When MnP-type iron monoarsenide is calculated with AM05 (remark: not the ground state), the magnetization M is 0.24 Bohr magnetons per atom. We ran MACE-MPA-0 (machine-learned potential) on SnPdSc (space group F-43m, no. 216) and found that its enthalpy of formation is -0.84 eV per atom. When Zn₃Cd₃S₅Se (space group P3m1, no. 156) (uniaxial strain ε = +2% along [11-20]) is calculated with Stillinger-Weber (force field), the V/N is 22.9 Å3/atom. We ran LDA on NiCdCl₄ (space group C2/m, no. 12) (uniaxial strain ε = -1.2% along [010]) and found that its magnetization M is 0.33 Bohr magnetons per atom. We ran GGA-PBEsol on Al₃Cu₈Ni (space group I-4m2, no. 119) (lattice parameters set to NiCu₈Sn₃ values) and found that its mean nearest-neighbour distance is 2.586 Å and its average distance from the Al site to its first coordination shell is 2.745 Å. When NiCoV₂Si₂ (space group R3m, no. 160) is calculated with GGA-PBEsol, the magnetization M is 0.13 Bohr magnetons per atom. When GaLiSSe (space group I2₁2₁2₁, no. 24) is calculated with SevenNet-0 (machine-learned potential), the lowest ω_opt(Γ) (< 0 if imaginary) is 81.17 1/cm. We ran GGA-PBE on NaMn2InTe4 (space group I-42m) and found that its electron effective mass m* is 0.93 m_0. When GeZrO₄ (space group Cmmm, no. 65) is calculated with GGA-PBEsol, the enthalpy of formation is -2.56 eV per atom. When ordered Sn₀.₅Ge₀.₅O₂ (space group Cmmm, no. 65) (uniaxial strain ε = +0.5% along [100]) is calculated with rigid-ion Morse (force field), the V/N is 10.7 Å3/atom. We ran GGA-PBE on SnGe7Si4 (space group Cm) (-0.75% biaxial strain in the (010) plane) and found that its energy relative to the unstrained structure is 1.365 meV per atom and its mean in-plane stress σ_∥ (positive = tensile) is -1.189 GPa. We ran HSE06@PBE on Al₂GaBN₄ (space group Pmm2, no. 25) (under 2 GPa pressure) and found that its computed direct band gap is 3.652 eV.